First-principles data

formula & case & theory & remark & change in the electron barrier on polarization switching (pointing away from the electrode minus toward it) [eV] \\
\hline
a shorted capacitor of polar (Pca21) Hf0.5Zr0.5O2 (001) between Mo(110) electrodes & 8 cation planes thick, ordered alloy, bcc Mo strained to fit the film, abrupt single-domain model, polarization counted from cubic fluorite, with 1/2 N added for each outermost cation at its top interface, at the top electrode & PBEsol on r²SCAN+rVV10 geometries & the same calculation in r2SCAN+rVV10 missed its lab check; includes any change in the interface's bonding & -0.27 \\
W/o-Hf$_{0.5}$Zr$_{0.5}$O$_2$/W stack in short circuit ((001)-oriented Pca2_1 film, (110)-oriented metal) & 8 cation planes thick, ordered alloy, bcc W strained to fit the film, single domain, polarization counted from cubic fluorite, with Si in place of all the outermost cations at its top interface, at the top electrode & RPBE on r²SCAN+rVV10 geometries & the same calculation in r2SCAN+rVV10 missed its lab check; an interface reacted; includes any change in the interface's bonding & 0.48 \\